Simulation summary

defect zinc blende Si3P4 / r²SCAN / shear modulus 62 GPa / Young's modulus 146 GPa
hexagonal Zr4InC3 (P6_3/mmc, hexagonal) / r²SCAN / shear modulus 115 GPa / Young's modulus 279 GPa